DFT (PBEsol) predicts that the La<sub>4</sub>RuAu(010) surface [C2/c] (12.7 Å slab) has a density of states N(E) averaged over approximately E<sub>F</sub> ± 0.2 eV of 1.168 states/eV per atom.
DFT (r2SCAN) predicts that Sn substituting for Mg in MgZrRhZn [F-43m] (1 in 8) has a lattice parameter along the a axis of 6.464 angstrom, an average distance from the dopant site to its 8 nearest neighbors of 2.835 angstrom and a volumetric strain based on volume per atom of 0.376 %.
DFT (r2SCAN) gives a (001)-oriented surface of low cristobalite (silica) (8.8 Å slab) a theoretical electronic band gap of 4.31 eV. Experiment gives bulk SiO2 (phase not stated) a band gap of 8.95 eV.
DFT (r2SCAN) predicts that ordered ZrTe<sub>0.75</sub>Se<sub>0.25</sub> [Pm] has an incompressibility of 94 GPa.
rVV10 predicts that the (10-10) surface of NaYTl2Cl6 [R-3] (8.7 Å film) has a theoretical direct band gap of 3.716 eV.
r2SCAN+D3(BJ) predicts that Ga6Te4SeS [Cm] has a theoretical direct band gap of 1.335 eV.
MACE-MPA-0 (machine-learned potential) gives Zr<sub>V</sub> in Nb<sub>2</sub>VW [P4/mmm] (site fraction 1/8) (remark: not the ground state) a ΔE<sub>sub</sub> of 0.60 eV.
DFT (r2SCAN) predicts that a (001)-oriented surface of BaTiO<sub>3</sub> (barium titanate) [C2/m] (6.0 Å slab) has an E<sub>vac</sub> − E<sub>CBM</sub> of 1.73 eV. Experimentally, BaTiO3 (phase not stated) has an electron affinity of 3.82 eV (conduction band minimum relative to vacuum).
r2SCAN+SOC predicts that the AgCu<sub>2</sub>GaS<sub>4</sub>(010) surface [Pmn2<sub>1</sub>] (12.7 Å slab) has a theoretical electronic band gap of 0.00 eV.
SOGGA gives the (110) surface of Ti2CoZn [P4/mmm] (6.3 Å film) a magnetic moment of 0.12 μB/atom.
DFT (PBEsol) gives LaNiCuGa [R3m] an average volume per atom of 18.3 A^3/atom.
hybrid DFT (HSE06) gives the La<sub>3</sub>Rh<sub>2</sub>In<sub>3</sub>(010) surface [C2/m] (11.9 Å slab) a density of states N(E) averaged over approximately E<sub>F</sub> ± 0.2 eV of 0.547 states/eV per atom.
hybrid DFT (HSE06) gives neutral Va<sub>Sb</sub> (7-fold site) in CaCu<sub>6</sub>Sb<sub>4</sub> [P3] (33-atom supercell) a density of states N(E) averaged over approximately E<sub>F</sub> ± 0.4 eV of 0.258 states/eV per atom.
hybrid DFT (HSE06) predicts that the Na<sub>4</sub>InBr<sub>5</sub>(001) surface [I4/m] (12.2 Å slab) has a mean distance to the closest neighbouring atom of 2.972 angstrom, a distance between the top and bottom atomic planes of the slab of 9.963 angstrom and a min. internuclear distance of 2.940 angstrom.
M08-SO gives In substituting for Os in Cs2K2OsO4 [C2/m] (1 in 4) a net spin magnetization integrated over the cell of 5 Bohr magnetons and a largest single-site spin moment (m<sub>max</sub>) of 1.523 Bohr magnetons.
TPSS predicts that neutral Va<sub>Ir</sub> in Ru<sub>2</sub>IrSi<sub>3</sub> [P4/mmm] (24-atom cell, chemical potentials of the pure elements) (remark: doubtful: it includes the strain energy of another functional's geometry) has a formation enthalpy of 0.69 eV.